{"compound": "CoRh", "space_group": "#166", "system": "(11-20) facet, slab thickness = 7.9 Å", "method": "DFT (PBEsol)", "net spin moment [μB per atom]": 1.2}
{"compound": "MoSTe", "space_group": "#160", "system": "nanosheet, 1 ML", "method": "HSE06@PBE", "calculated band gap Eg [eV]": 1.6}